According to MACE-MPA-0 (machine-learned potential), Zr2Cd3 (space group P4/nmm) has an elastic constant C44 of 43.56 GPa, a Poisson's ratio (Hill average) of 0.311, a longitudinal speed of sound in a polycrystal of 3.630 km/s, a transverse speed of sound in a polycrystal of 1.901 km/s and an elastic Debye temperature of 226.5 K.
According to PET-OMAD-S+D3(BJ) (machine-learned potential), Cs2SnClBr5 (space group I4mm) has an elastic constant C44 of 12.85 GPa, a Poisson's ratio (Hill average) of 0.253, a longitudinal speed of sound in a polycrystal of 2.515 km/s, a transverse speed of sound in a polycrystal of 1.446 km/s and an elastic Debye temperature of 151.3 K.
According to MACE-MPA-0 (machine-learned potential), Nb4Cr (space group R-3m) has an elastic constant C44 of 62.59 GPa, a Poisson's ratio (Hill average) of 0.424, a longitudinal speed of sound in a polycrystal of 5.428 km/s, a transverse speed of sound in a polycrystal of 1.972 km/s and an elastic Debye temperature of 260.7 K.
At the PET-OMat-S (machine-learned potential) level, V2Co (space group I4/mcm) shows an elastic constant C44 of 71.27 GPa, a Poisson's ratio (Hill average) of 0.353, a longitudinal speed of sound in a polycrystal of 6.436 km/s, a transverse speed of sound in a polycrystal of 3.066 km/s and an elastic Debye temperature of 440.4 K.
At the PET-MAD-S 1.6 (machine-learned potential) level, BaAl2C2 (space group P-3m1) shows an elastic constant C44 of 78.64 GPa, a Poisson's ratio (Hill average) of 0.173, a longitudinal speed of sound in a polycrystal of 6.929 km/s, a transverse speed of sound in a polycrystal of 4.355 km/s and an elastic Debye temperature of 574.8 K.
At the MACE-MPA-0 (machine-learned potential) level, CuGaS2 (space group R-3m) shows an elastic constant C44 of 7.79 GPa and a Poisson's ratio (Hill average) of 0.371.
According to GGA-PBEsol, BaRuFeSe6 (space group P312) has an elastic constant C44 of -4.36 GPa and a largest spin moment on one atom of 1.427 μB.
At the MACE-MPA-0 (machine-learned potential) level, CdAgPO4 (space group I-4) shows an elastic constant C44 of 12.86 GPa, a Poisson's ratio (Hill average) of 0.409, a longitudinal speed of sound in a polycrystal of 3.827 km/s, a transverse speed of sound in a polycrystal of 1.499 km/s and an elastic Debye temperature of 197.9 K.
According to PET-OMAD-S (machine-learned potential), SrSO4 (space group I41/amd) has an elastic constant C44 of 28.67 GPa, a Poisson's ratio (Hill average) of 0.358, a longitudinal speed of sound in a polycrystal of 5.055 km/s, a transverse speed of sound in a polycrystal of 2.378 km/s and an elastic Debye temperature of 331.4 K. Experimentally, SrSO4 (celestite, Pnma) has a Poisson's ratio of 0.38 (isotropic polycrystal average), a longitudinal speed of sound of 5.28 km/s (isotropic polycrystalline average) and a transverse speed of sound of 2.33 km/s (isotropic polycrystalline average).
According to GGA-PBEsol, LiHfPtTl (space group F-43m) has an elastic constant C44 of 91.31 GPa, a Poisson's ratio (Hill average) of 0.312, a longitudinal speed of sound in a polycrystal of 3.870 km/s, a transverse speed of sound in a polycrystal of 2.022 km/s and an elastic Debye temperature of 262.1 K.
According to SevenNet-l3i5 (machine-learned potential), Sc4Au3 (space group R-3m) has an elastic constant C44 of 23.74 GPa, a Poisson's ratio (Hill average) of 0.383, a longitudinal speed of sound in a polycrystal of 3.616 km/s, a transverse speed of sound in a polycrystal of 1.575 km/s and an elastic Debye temperature of 190.2 K.
According to PET-OMat-S (machine-learned potential), In5AlAs6 (space group P-4m2) has an elastic constant C44 of 36.07 GPa, a Poisson's ratio (Hill average) of 0.271, a Vickers hardness (empirical estimate) of 4.139 GPa, a longitudinal speed of sound in a polycrystal of 4.137 km/s, a transverse speed of sound in a polycrystal of 2.319 km/s and an elastic Debye temperature of 251.5 K.
According to SevenNet-0 (machine-learned potential), CdMg5S4Te2 (space group P3m1) has an elastic constant C44 of 13.62 GPa, a Poisson's ratio (Hill average) of 0.341, a longitudinal speed of sound in a polycrystal of 4.543 km/s, a transverse speed of sound in a polycrystal of 2.233 km/s and an elastic Debye temperature of 248.4 K.
At the PET-OMAD-S (machine-learned potential) level, Ru3AgCu2 (space group P4/mmm) shows an elastic constant C44 of 88.04 GPa, a Poisson's ratio (Hill average) of 0.386, a longitudinal speed of sound in a polycrystal of 5.019 km/s, a transverse speed of sound in a polycrystal of 2.160 km/s and an elastic Debye temperature of 306.1 K.
At the PET-OMAD-S (machine-learned potential) level, HfTeH2 (space group R3m) shows an elastic constant C44 of 61.54 GPa, a Poisson's ratio (Hill average) of 0.170, a longitudinal speed of sound in a polycrystal of 4.521 km/s, a transverse speed of sound in a polycrystal of 2.851 km/s and an elastic Debye temperature of 394.9 K.
At the HSE level, Nb2PtAu (space group P4/mmm) shows an elastic constant C44 of 143.9 GPa, a Poisson's ratio (Hill average) of 0.303, a longitudinal speed of sound in a polycrystal of 4.976 km/s, a transverse speed of sound in a polycrystal of 2.646 km/s and an elastic Debye temperature of 345.4 K.